When TlCrGeS3 (space group P21/m) is calculated with r²SCAN, the energy above hull is 29 meV/atom, the cohesive energy is 3.73 eV/atom, the density is 5.17 g/cm³ and the formation energy with spin-orbit coupling is -0.648 eV/atom.
When C15H16INO3 (space group P2_1) is calculated with HSE06, the computed band gap is 4.98 eV.
When Au4Zn2Sn3 (space group C2/m) is calculated with r²SCAN, the volume is 20.9 Å³ per atom.
We ran r²SCAN on CaEuPb2 (space group P4/mmm) and found that its quadrupole coupling size (Eu) is 144 MHz, its highest NQR line (Eu) is 43.1 MHz, its field gradient Vzz (Pb) is -52.8 ×10²¹ V/m² and its field gradient's asymmetry (Pb) is 0.17.
We ran HSE06 on Cs3PtH5 (space group P4/mbm) and found that its computed least direct gap is 3.65 eV, its computed band gap with spin-orbit coupling is 3.03 eV and its computed least direct gap with spin-orbit coupling is 3.61 eV.
We ran r²SCAN on HfOsP (space group P-62m) and found that its resistivity times mean free path along worst axis is 30.8 ×10⁻¹⁶ Ω m².
When Li7SbO6 (space group P1) is calculated with r²SCAN, the electron density of states mass is 0.68 m_e, the effective density of conduction states at 300 K is 1.4e+19 per cm³, the distance to the next conduction band is 3.42 eV, the hole mass is 8.2 m_e, the hole density of states mass is 17 m_e and the effective density of valence states at 300 K is 1.7e+21 per cm³.
When CmHBr2 (space group P6_3/mmc) is calculated with HSE06, the computed band gap is 4.45 eV.
When the 189Os Mössbauer spectrum of Cs2OsO5 (space group Fmm2) is calculated with r2SCAN+rVV10, the isomer shift against a source of ¹⁸⁹Ir (Os) is -3.22 mm/s.
When C5H5N9 (space group P-1) is calculated with HSE06, the computed least direct gap is 3.78 eV and the computed band gap with spin-orbit coupling is 3.75 eV.
We ran r²SCAN on Ti2Rh3Pt3 (space group Pmmm) and found that its mean Bader basin volume (Ti) is 8.8 Å³, its mean Bader basin volume (Rh) is 15.2 Å³ and its mean Bader basin volume (Pt) is 17.4 Å³.
We ran r2SCAN+SOC on BiCd4O(BO3)3 (space group Cm) and found that its valence spin splitting is 7 meV, its conduction spin splitting is 49 meV and its conduction spin splitting coefficient α is 0.62 eV Å.
We ran r²SCAN on Cs2TlZrOF5 (space group I4mm) and found that its electron mass (in the ab plane) is 1.3 m_e and its electron mass (along c) is 1.4 m_e.
When Bi2GaS4Cl (space group C2/m) is calculated with r2SCAN+rVV10 shifted to the HSE06 gap, the refractive index at 589 nm (nearly perpendicular to the ab plane) is 3.15, the refractive index at 589 nm (at 6° from a) is 3.40 and the refractive index at 589 nm (along b) is 3.46.
We ran r²SCAN on CaBi2TaO8 (space group Cmmm) and found that its resistivity times mean free path along worst axis is 191 ×10⁻¹⁶ Ω m².
We ran r2SCAN+rVV10 on CsRb3Se2 (space group Pmc21) and found that its field gradient Vzz (Cs) is 6.12 ×10²¹ V/m², its field gradient's asymmetry (Cs) is 0.30, its quadrupole coupling size (Cs) is 0.508 MHz and its highest NQR line (Cs) is 0.108 MHz.
When SrMg9Pd2 (space group I4_1/amd) is calculated with r²SCAN, the resistivity times mean free path along worst axis is 19.3 ×10⁻¹⁶ Ω m².
When BaLaAsO (space group Pmc2_1) is calculated with r2SCAN+rVV10, the electrons per atom (filled shells, Ba 5p) is 5.9, the band centre from the valence band top (filled shells, Ba 5p) is -13.09 eV, the electrons per atom (filled shells, La 5d) is 1.6, the band centre from the valence band top (filled shells, La 5d) is -2.45 eV, the electrons per atom (filled shells, La 4f) is 0.2 and the band centre from the valence band top (filled shells, La 4f) is -2.03 eV.
We ran r2SCAN+rVV10 shifted to the HSE06 gap on C16H15NO3 (space group P-1) and found that its refractive index at long wavelengths is 1.80, its electronic permittivity is 3.24, its refractive index at 589 nm is 1.88, its birefringence at long wavelengths is 0.406, its birefringence at 589 nm is 0.539 and its Abbe number is 10.
When Zr4GaC2S (space group P-6m2) is calculated with r²SCAN, the electrons per atom (filled shells, C 2p) is 3.3, the band centre from the Fermi level (filled shells, C 2p) is -3.26 eV, the electrons per atom (filled shells, S 3p) is 4.6 and the band centre from the Fermi level (filled shells, S 3p) is -5.04 eV.
When NH4(HF)4F (space group I4_1/a) is calculated with HSE06, the computed least direct gap is 9.87 eV and the computed band gap with spin-orbit coupling is 9.85 eV.
When Ce2Fe17N3 (space group R-3m) is calculated with r²SCAN, the computed band gap is 0.00 eV.
We ran HSE06 on Cs4GeS4 (space group P4_2/nmc) and found that its computed least direct gap is 3.67 eV and its computed band gap with spin-orbit coupling is 3.61 eV.
We ran r²SCAN on Chevrel phase CaMo6Se8 and found that its mean Bader basin volume (Ca) is 14.6 Å³, its mean Bader basin volume (Mo) is 14.2 Å³ and its mean Bader basin volume (Se) is 27.2 Å³.